a-SiO2/a-InGaZnO4 stack, Ga atom (bonded to 4 O at 1.81 to 1.95 Å; 3.4 Å from the defect's centre; 3.6 Å into the amorphous InGaZnO4 from the interface) at an O vacancy with 2 N in place of 2 O beside it (charge 0; 1.0 Å into the amorphous InGaZnO4 from the interface) in a stack | PBEsol ΔSCF on HSE06 geometries (remark: atoms' shifts narrowly missed their lab check; one small model of the interface; includes a wider rearrangement of the stack) | Ga 2p BE shift vs. the same atom without the defect: 0.14 eV | ΔEB^initial(Ga 2p) vs. the same atom without the defect: 0.17 eV | final-state (screening) contribution to the Ga 2p binding energy shift relative to the same atom in the defect-free structure: -0.03 eV
pristine (101) facet of anatase TiO2, N atom (in C8H24N4Ta; bonded to 2 C and Ta) of the adsorbed product of the step Ta(NMe2)5 → Ta(NMe2)4* + NMe2*, coverage 0.86 per nm² | r2SCAN+rVV10 (remark: the product may have lower forms) | smallest bonded N–C distance: 1.45 Å | N-C bond length (max): 1.46 Å | internuclear distance of the nitrogen-tantalum bond: 2.02 Å | height h above the top non-H atom of the adsorbate-free slab: 3.2 Å
wurtzite AlN (P63mc, no. 186), Ca–Mg complex (Ca_{Al}–Mg_{Al}), in its lowest form at each charge | HSE06 (remark: the spin is unsure; not checked against measurements) | min eig(Pij), elastic dipole tensor, q = +1, EF − E_VBM = 0 (positive for expansion): 20.7 eV | P2 (principal elastic dipole components ordered P1 ≤ P2 ≤ P3, positive = expansive), q = +1, EF = E_VBM: 22.4 eV | largest principal value of the elastic dipole tensor in charge state +1 with the Fermi level at the VBM (positive for lattice expansion): 24.3 eV
heavily manganese-doped β-Ga2O3 (C2/m) with dopants occupying 4.17% of the gallium sites (1.6×10²¹ atoms/cm³), periodic array of neutral dopants, site beside 6 O, at the undoped r2SCAN lattice, site symmetry m, no spin-orbit coupling | LAK on r2SCAN geometries (remark: not checked against measurements; another form is close in energy, and other methods may prefer it) | energy of the lowest majority-spin VBM-derived level relative to the undoped VBM: -0.038 eV | share of the majority-spin VBM spectral weight carried by the lowest split level: 60 % | majority-spin VB edge shift (doped − undoped), second-lowest split level: 0.049 eV | spectral weight of the second-lowest majority-spin level derived from the valence-band edge: 35 %
amorphous Ga-Zn mixed oxide with a molar Ga-to-Zn ratio of 1:1, O atom (bonded to 2 Ga and 1 Zn; 1.98 Å from the defect) at an O vacancy (charge +2; the missing O was bonded to 2 Ga and 1 Zn; nearest metals Ga at 1.8 Å, Zn at 2.5 Å, Ga at 2.6 Å, Ga at 2.7 Å and Ga at 3.4 Å) | r2SCAN (remark: such values missed their lab check; a learned potential made the glass; includes a lasting rearrangement of the glass) | ¹⁷O NMR quadrupolar coupling parameter C_Q: 5.74 MHz | ηQ: 0.32
beta-Si3N4 (P63/m), Hf on Si's site next to a vacancy of N, on the N site with 3 Si neighbours at a mean 1.73 Å, net spin 0 μB at charge -1 and 1 μB at charge -2, in a metastable form at charge -2 | HSE06 (remark: such energies were too low in their lab check) | vertical emission energy for radiative electron capture at charge state -1: 0.13 eV | vertical photoionization energy for electron emission from charge state -2: 1.43 eV | vertical photoluminescence energy for hole capture at charge -2: 4.34 eV | vertical optical ionization energy, hole to the valence band, initial charge state -1: 5.64 eV
aluminum and hydrogen co-doped monoclinic Hf0.5Zr0.5O2 (P21/c) with cation-site and anion-site dopant fractions of 3.12% and 1.56% respectively, stress-free, one quasi-random Zr16Hf15AlO63H cell | HSE06 on r2SCAN+rVV10 geometries (remark: not checked against measurements) | highest occupied state relative to that of the ferroelectric Pca2_1 phase (anion alignment): 0.10 eV | conduction band minimum relative to that of the polar Pca21 phase (aligned at the anions): -0.24 eV
CoCp2 adsorbed on Si(111), with one Cl on each top Si atom, coverage 0.87 per nm², intact | HSE06-D3//r2SCAN+rVV10 (remark: not checked against measurements; the program warned about an electronic state; the gap nearly closes, so it's sensitive to the cell and method) | adsorbate binding energy Eb (more negative = stronger binding): -0.54 eV
α-cristobalite SiO2(101) with 4.9 single silanols per nm², band of the Si-O stretch of OH bonded to Si (mixed with the motion of the slab's own bonds; bend of OH bonded to Si; the higher in wavenumber of 2 such; 2 modes per cell) at the reacting site before the step O-MoCl4* + SiH4 → O-MoHCl3* + SiH3Cl (earlier: MoCl5 binds at O-H and loses Cl as HCl), 1.6 nm² cell | rev-vdW-DF2 | mean internuclear distance r of the bonds taking part in the stretch: 1.637 Å
one Y interstitial in organosilicate glass (SiCOH) with one CH3 per Si, charge +1, Fermi level at mid-gap, mean over cells' lowest sites | r2SCAN+rVV10 on r2SCAN geometries (remark: not checked against measurements; the glass is a bond-switching model) | formation energy in the Y-rich limit (bulk Y reference): -0.91 eV | E_sol (ref. free Y atom): -5.24 eV
hydroxylated m-HfO2(-111) with terminal and bridging OH coverages of 2.3 and 2.3 nm⁻², surface O atom (bonded to 2 Hf, and to C of the adsorbate; 0.8 Å below the adsorbate-free surface's top heavy atom) beside intact adsorbed C2H2, coverage 0.76 per nm² | r2SCAN on r2SCAN+rVV10 geometries (remark: a bond of the surface opens) | Q_Bader of O (ground state): -1.28 e | final-state partial charge on O from Bader analysis, including the charge of the core hole: -0.77 e
HCOOH* dissociating to HCOO* + H* on Ru(0001) at 1.9 chd/nm², 1.59 nm² cell, chd: 1,3-cyclohexadiene | rev-vdW-DF2 (remark: this method missed its lab check on clean surfaces' barriers) | activation barrier relative to the adsorbed reactant: 0.15 eV | activation barrier for the back reaction starting from separately adsorbed products: 1.33 eV
zinc-blende GaP (F-43m), S on P's site next to Zn on Ga's site, in its lowest form at each charge | HSE06 (remark: not checked against measurements) | ΔE^f (q = 0, hydrostatic, ΔV/V0 = -1.5%): 2 meV | ΔE^f (q = 0, hydrostatic, ΔV/V0 = +1.5%): -4 meV | ΔEf at -2% biaxial strain in the (001) plane, lowest-energy defect orientation, q = 0: -5 meV | ΔEf at +2% biaxial strain in the (001) plane, lowest-energy defect orientation, q = 0: -14 meV | change in defect formation energy at -1% strain under uniaxial stress along [110] for charge state 0, most favorable orientation: -1 meV | change in defect formation energy at +1% strain under uniaxial stress along [110] for charge state 0, most favorable orientation: -3 meV
amorphous Ta2O5 bearing 4.7 OH per nm², with adsorbed CO, coverage 0.79 per nm², intact | r2SCAN+rVV10 (remark: one small patch, and a learned potential made the glass; the surface is metastable, as it has a lower form) | slab deformation energy: 0.10 eV | ΔE_def of the adsorbate: 0.00 eV | E_int between the deformed adsorbate and surface: -0.50 eV | E_ads,nl (nonlocal dispersion part of the adsorption energy): -0.13 eV | zero-point energy change upon adsorption (ΔZPE): 0.05 eV | maximum adsorbate vibrational wavenumber (harmonic approximation): 2215 cm^-1
monoclinic Ga2O3, C–Zr complex (C_{O}–Zr_{Ga}), in its lowest form at each charge | HSE06 (remark: the pair may not be bound; not checked against measurements) | relaxation volume at charge +1, Fermi level at the top of the valence band: 11.6 Å³ | relaxation volume in charge state +1 with the Fermi level at the conduction band minimum: 19.0 Å³ | dE_f/dε_∥ ((001) biaxial strain, tension positive, charge state +1, EF = E_VBM): -368 meV/% | formation energy strain slope, uniaxial tension ∥ [100], q = +1, EF − E_VBM = 0: -131 meV/%
Si-O bond-breaking step in wet etching of SiO2 (modeled by the Si(OH)2F-OSiH3 cluster) by liquid water, 4 further explicit waters, in pure water, associative path | PBE0-D3(BJ)/SMD//B3LYP-D4 (remark: this method missed its lab check) | G(TS4) − G(separated reactants) for Si-O cleavage at 25 °C: 56.4 kJ/mol | Gibbs energy ΔG of the post-reactive complex relative to the reactants at infinite separation (25 °C): 21.2 kJ/mol
amorphous multicomponent oxide with In, Ga and Zn cations in a mole ratio of 5:1:6, 11 O atoms (those within 4 Å of the defect) at an O vacancy holding one H (charge +1; as H on metal; the missing O was bonded to 2 In and 2 Zn; nearest metals Zn at 2.0 Å, In at 2.1 Å, In at 2.1 Å, Ga at 3.7 Å and Ga at 3.7 Å) | r2SCAN (remark: not checked against measurements; a learned potential made the glass; includes a lasting rearrangement of the glass; without the cell's charged background, about 0.2 eV higher per unit of positive charge) | initial-state ⟨EB(defect) − EB(no defect)⟩ for the O 1s level of the same atoms: -0.01 eV
amorphous multicomponent oxide with In, Ga and Zn cations in a mole ratio of 1:1:2, O atom (bonded to 1 Ga and 2 Zn; 2.70 Å from the defect) at an O vacancy (charge 0; the missing O was bonded to 2 Ga and 1 Zn; nearest metals Ga at 1.5 Å, Ga at 1.7 Å, Zn at 2.0 Å, Zn at 3.5 Å and Ga at 3.6 Å) | r2SCAN (remark: such values missed their lab check; a learned potential made the glass; the sign means little, as η is near 1) | ¹⁷O NMR quadrupolar coupling parameter C_Q: 3.62 MHz | ηQ: 0.96
fcc Ir Σ27 (1 -4 1)/(-11 -4 5) asymmetric grain boundary (θ = 35.4°) with interstitial O, site ranked 1 of 123 from the most stable by a learned potential, 1.06 solute atoms per nm² | r2SCAN | smallest distance between an oxygen atom and any iridium atom: 2.02 Å | O solute Bader net charge: -0.93 e | atomic volume of the O solute (Voronoi): 13.6 Å³
Pca2₁ ZrO2 with Al on 6.25% and Ta on 6.25% of the cation sites, (001) film at -2% biaxial strain, one quasi-random Zr28Al2Ta2O64 cell, uniform polarization reversal through the tetragonal structure | HSE06 on r2SCAN+rVV10 geometries (remark: not checked against measurements) | energy barrier for polarization reversal: 36.5 meV per formula unit
O-modified TiN(100) (5.6 O nm⁻² added to the bare surface), recoil ejection of TiO2 from the surface, kick along the outward normal to the group TiO2 as a whole with ligands that it shared with its neighbours, which has 2 Ti-N and 2 O-Ti bonds to the surface and whose Ti lies 1.04 Å below the highest atom, 0.71 nm² cell at 0 K, one trajectory after a recoil of 16.89 eV | r2SCAN molecular dynamics | mag. moment on the TiO2 (atomic spheres, 8.41 fs): 0.00 μB | mag. moment on the TiO2 (atomic spheres, 17.26 fs): 0.00 μB | mag. moment on the TiO2 (atomic spheres, 28.59 fs): 0.00 μB | mag. moment on the TiO2 (atomic spheres, 40.54 fs): 0.00 μB | mag. moment on the TiO2 (atomic spheres, 56.41 fs): 0.53 μB | mag. moment on the TiO2 (atomic spheres, 73.26 fs): 0.58 μB
amorphous Ga-Zn mixed oxide with a molar Ga-to-Zn ratio of 5:1, O atom (bonded to 2 Ga and 1 Zn at 1.82 to 2.20 Å), defect-free, quenched sample 4 | r2SCAN (remark: such values missed their lab check; a learned potential made the glass) | ¹⁷O NMR quadrupolar coupling parameter C_Q: 4.18 MHz | ηQ: 0.71
amorphous In-Ga-Zn oxide (In:Ga:Zn = 1:1:4), O atom (neighbours Zn at 1.95 Å (which has 4 O), In at 2.12 Å (4 O), In at 2.15 Å (4 O), Zn at 2.26 Å (4 O); 2.56 Å from the defect) at an O vacancy (charge 0; the missing O was bonded to 1 In, 1 Ga and 2 Zn; nearest metals Ga at 1.6 Å, Zn at 1.7 Å, In at 2.1 Å, Zn at 2.6 Å and Ga at 3.3 Å) | r2SCAN with half a core hole (remark: such values missed their lab check; a learned potential made the glass) | O K-edge XAS onset shift vs. the same atom in the defect-free structure: -0.53 eV | O K-edge XAS centroid shift vs. the same atom in the defect-free structure: -0.22 eV
ordered Hf0.5Zr0.5O2 (Pc, no. 7), Ta–Y complex (Ta_{Hf}–Y_{Hf}), polar orthorhombic phase, Hf and Zr in alternate (001) planes, charge 0, atom: O with 1 Ta at 1.89 Å, 1 Zr at 2.24 Å and 1 Y at 2.33 Å, 1.9 Å from the defect | PBEsol ΔSCF on r2SCAN geometries (remark: such values missed their lab check) | O 1s BE shift referenced to the same crystallographic site in the pristine host: 0.33 eV | O 1s XPS chemical shift vs. the mean of all oxygen sites in the defect-free crystal: 0.10 eV